Computed values

With r2SCAN+rVV10 with HSE06 band edges, we obtain for TaS2(0001) (P63/mmc) on top of CaMoO4(101) (I41/a) (remark: this method failed a lab check: a barrier's change between two metals on one substrate) a φ_Bn of 3.81 eV and a φ_Bp of 1.01 eV.
Calculations on the YSi/InAs(110) contact with r2SCAN with HSE06 band edges (remark: this method failed a lab check: a barrier's change between two contacts on one III–V crystal; this method failed a lab check: a barrier's change between two nitrides or other such compounds on Si or Ge) yield a φ_Bn of -0.782 eV and a φ_Bp of 1.03 eV.
With r2SCAN+rVV10 with HSE06 band edges, we obtain for ScPd3(100) (Pm-3m) on top of BaSnO3(100) (Pm-3m) (remark: this method failed a lab check: a barrier's change between two metals on one substrate) a φ_Bn of -0.582 eV and a φ_Bp of 3.17 eV.
Calculations on P63/mmc Mg(10-11) on F-43m InP(110), fit 3 with r2SCAN+rVV10 with HSE06 band edges (remark: this method failed a lab check: a barrier's change between two metals on one substrate) yield a φ_Bn of 0.300 eV and a φ_Bp of 1.08 eV.
Calculations on R-3c Ti2O3(01-12) on Cm ScAl3N4(010) [wurtzite (11-20)] with r2SCAN+rVV10 with HSE06 band edges (remark: this method failed a lab check: a barrier's change between two metals on one substrate) yield a φ_Bn of 1.51 eV and a φ_Bp of 3.53 eV.
Calculations on ScB2(11-20) (P6/mmm) on top of Y3GaO6(110) (Cmc21) with r2SCAN+rVV10 with HSE06 band edges (remark: this method failed a lab check: a barrier's change between two metals on one substrate) yield a φ_Bn of 1.08 eV and a φ_Bp of 4.36 eV.
Experiment gives Au on CdP2 a Schottky barrier for electrons of 1.17 eV (single crystal, 2e+16 carriers per cm³, n-type, metal deposited in vacuum, cleaved surface). Calculations on Fm-3m Au(111) on Pna21 CdP2(110) with r2SCAN+rVV10 with HSE06 band edges (remark: this method failed a lab check: a barrier's change between two metals on one substrate) yield a φ_Bn of 1.20 eV and a φ_Bp of 0.913 eV.
Calculations on Na(110) (Im-3m) on top of Li2CN2(101) (I4/mmm) with r2SCAN+rVV10 with HSE06 band edges (remark: this method failed a lab check: a barrier's change between two metals on one substrate) yield a φ_Bn of 1.48 eV and a φ_Bp of 3.44 eV.
Calculations on Fm-3m Al(111) on Pmc21 ScAlN2(110) [wurtzite (10-10)], fit 3 with r2SCAN+rVV10 with HSE06 band edges (remark: this method failed a lab check: a barrier's change between two metals on one substrate) yield a φ_Bn of 1.54 eV and a φ_Bp of 2.67 eV.
Calculations on Cu3Ge(001) (Pmmn) on top of GaN(10-10) (P63mc) with r2SCAN+rVV10 with HSE06 band edges (remark: this method failed a lab check: a barrier's change between two metals on one substrate) yield a φ_Bn of 1.47 eV and a φ_Bp of 1.72 eV.
Calculations on the TiS2–1L MoS2 interface with r2SCAN+rVV10 with HSE06 band edges (remark: this method failed a lab check: a barrier's change between two contacts, against spectra) yield a φ_Bn of 1.59 eV and a φ_Bp of 0.487 eV.
Calculations on NbN(100) (Fm-3m) on top of CuI(110) (F-43m) with r2SCAN+rVV10 with HSE06 band edges (remark: this method failed a lab check: a barrier's change between two metals on one substrate) yield a φ_Bn of 1.03 eV and a φ_Bp of 1.53 eV.
With r2SCAN+rVV10 with HSE06 band edges, we obtain for NbN(100) (Fm-3m) on top of CsBr(100) (Pm-3m) (remark: this method failed a lab check: a barrier's change between two metals on one substrate) a φ_Bn of 0.967 eV and a φ_Bp of 4.60 eV.
Calculations on Fm-3m Ag(111) on I4/mmm Ba2ZnN2(110), fit 4 with r2SCAN+rVV10 with HSE06 band edges (remark: this method failed a lab check: a barrier's change between two metals on one substrate) yield a φ_Bn of 0.183 eV and a φ_Bp of 1.00 eV.
With r2SCAN+rVV10 with HSE06 band edges, we obtain for ZrTe2(0001) (P-3m1) on top of KYS2(0001) (R-3m) (remark: this method failed a lab check: a barrier's change between two metals on one substrate) a φ_Bn of 2.94 eV and a φ_Bp of 0.309 eV.
Calculations on the Ni3Si/SiGe(100) contact with r2SCAN with HSE06 band edges yield a φ_Bn of 0.741 eV and a φ_Bp of 0.293 eV.
Calculations on the Zr5Si3/Ge(100) contact with r2SCAN with HSE06 band edges yield a φ_Bn of 0.539 eV and a φ_Bp of 0.114 eV.
With r2SCAN+rVV10 with HSE06 band edges, we obtain for the Cd(0001)–1L SnS2 interface (remark: this method failed a lab check: a barrier's change between two contacts, against spectra) a φ_Bn of 0.120 eV and a φ_Bp of 2.34 eV.
Calculations on MoSi2(001) (I4/mmm) on top of MoS2(0001) (R3m) with r2SCAN+rVV10 with HSE06 band edges (remark: this method failed a lab check: a barrier's change between two metals on one substrate) yield a φ_Bn of 0.605 eV and a φ_Bp of 0.806 eV.
Calculations on P42/mnm IrO2(100) on P-43m Cu3NbS4(110) with r2SCAN+rVV10 with HSE06 band edges (remark: this method failed a lab check: a barrier's change between two metals on one substrate) yield a φ_Bn of 1.39 eV and a φ_Bp of 1.19 eV.
Experimentally, Mo on Si has a Schottky barrier for electrons of 0.69 eV (300 K, n-type; average where reported values spread) and a Schottky barrier for holes of 0.42 eV (300 K). Calculations on the Mo/Si(110) contact with r2SCAN with HSE06 band edges (remark: this method failed a lab check: a barrier's change between two contacts on one III–V crystal; this method failed a lab check: a barrier's change between two nitrides or other such compounds on Si or Ge) yield a φ_Bn of 0.434 eV and a φ_Bp of 0.685 eV.
With r2SCAN+rVV10 with HSE06 band edges, we obtain for YPt2(110) (Fd-3m) on top of Al2O3(100) (C2/m) (remark: this method failed a lab check: a barrier's change between two metals on one substrate) a φ_Bn of 1.90 eV and a φ_Bp of 4.74 eV.
With r2SCAN+rVV10 with HSE06 band edges, we obtain for Pb(110) (Fm-3m) on top of SrN6(011) (Fddd) (remark: this method failed a lab check: a barrier's change between two metals on one substrate) a φ_Bn of 1.43 eV and a φ_Bp of 3.48 eV.
Calculations on Pm-3m CoAl(111) on Fm-3m ZrO2(111) with r2SCAN+rVV10 with HSE06 band edges (remark: this method failed a lab check: a barrier's change between two metals on one substrate) yield a φ_Bn of 1.58 eV and a φ_Bp of 3.41 eV.
With r2SCAN+rVV10 with HSE06 band edges, we obtain for IrO2(110) (P42/mnm) on top of Ba2ZnSb2(010) (Ibam) (remark: this method failed a lab check: a barrier's change between two metals on one substrate) a φ_Bn of 0.242 eV and a φ_Bp of 0.373 eV.
In experiments on Ag on PbO, the Schottky barrier for electrons is 0.95 eV (300 K, n-type, highest reported value). Calculations on Ag(001) on PbO(001) (litharge structure) with r2SCAN+rVV10 with HSE06 band edges yield a φ_Bn of 0.678 eV.
With r2SCAN+rVV10 with HSE06 band edges, we obtain for monolayer α-In2Se3 (tetrahedral In down) on Rh(111) (remark: this method failed a lab check: a barrier's change between two contacts, against spectra) a φ_Bn of 0.540 eV and a φ_Bp of 0.998 eV.
Calculations on Ta2Se3(10-1) (P21/m) on top of Cs2PtCl6(100) (Fm-3m) with r2SCAN+rVV10 with HSE06 band edges (remark: this method failed a lab check: a barrier's change between two metals on one substrate) yield a φ_Bn of 1.05 eV and a φ_Bp of 2.11 eV.
In experiments on Ru on Si, the Schottky barrier for electrons is 0.76 eV (300 K, n-type, highest reported value). Calculations on the Ru/Si(110) contact with r2SCAN with HSE06 band edges (remark: this method failed a lab check: a barrier's change between two contacts on one III–V crystal; this method failed a lab check: a barrier's change between two nitrides or other such compounds on Si or Ge) yield a φ_Bn of 0.571 eV and a φ_Bp of 0.548 eV.
With r2SCAN+rVV10 with HSE06 band edges, we obtain for W(100) (Im-3m) on top of Ba3V2O8(01-12) (R-3m) (remark: this method failed a lab check: a barrier's change between two metals on one substrate) a φ_Bn of 0.776 eV and a φ_Bp of 4.57 eV.
With r2SCAN+rVV10 with HSE06 band edges, we obtain for CaAg(010) (Cmcm) on top of Mg2Ge(111) (Fm-3m) (remark: this method failed a lab check: a barrier's change between two metals on one substrate) a φ_Bn of -0.0641 eV and a φ_Bp of 0.485 eV.
With r2SCAN+rVV10 with HSE06 band edges, we obtain for the Mg(0001)–1L WSSe (S side down) interface (remark: this method failed a lab check: a barrier's change between two contacts, against spectra) a φ_Bn of 0.339 eV and a φ_Bp of 1.59 eV.